Calculated properties

Ba₂AgTl₄Al₃ in P-4m2, No. 115 by r2SCAN+rVV10 => D(E) averaged from about 0.2 eV below to about 0.2 eV above EF 0.386 states/eV per atom
ZrAg5 in P4/mmm by MACE-MPA-0 (machine-learned potential) (remark: without LO-TO splitting) => highest Γ-point phonon frequency 154 cm⁻¹
full-Heusler HfNi₂Sn by LDA => C44 85.69 GPa, Hill-averaged Poisson ratio 0.361, longitudinal acoustic velocity (polycrystalline average) 4.681 km s⁻¹, transverse elastic wave velocity in the polycrystal 2.183 km s⁻¹, Debye temperature from elastic constants 300.5 K [experiment: Debye temperature = 280 K (Heusler)]
In₆Al₂O in Fm-3m, No. 225, at the lattice parameters of Y₆Al₂O by r2SCAN => D(E) averaged from about 0.2 eV below to about 0.2 eV above EF 0.436 states/eV per atom
PbTi₂RuO₆ in Fm-3m, No. 225, at 8 gigapascals by rev-vdW-DF2+SOC => calculated energy gap 0.00 eV
CuAgGa₄As₂Te₄ in C222, No. 21, at 2 gigapascals by PET-MAD-S 1.6 (machine-learned potential) => V/N 26.0 A^3/atom
ordered ScSbSe₁.₅Te₁.₅ in Pm, No. 6, at 1 gigapascals by r2SCAN+D3(BJ) => V/N 27.4 A^3/atom
ordered In₀.₅Al₀.₅S in I4/mcm, No. 140 by rev-vdW-DF2 => V/N 22.8 A^3/atom
Nd2InGa in P4/mmm by PBEsol => magnetization M 1.85 μB/atom
In₃As₂Sb in P-3m1, No. 164, under uniaxial strain of -2.4% in the [0001] direction by MS-B86bl => V/N 24.6 A^3/atom
InAlTeS2 in Cm by rVV10 => electron effective mass m* 0.15 m_0
Ti₅Cu₃Ga₂ in P3m1, No. 156 by PBEsol => D(E) averaged from about 0.2 eV below to about 0.2 eV above EF 0.810 states/eV per atom, spin polarization near EF -1.62 %, largest on-site spin moment 0.176 μ_B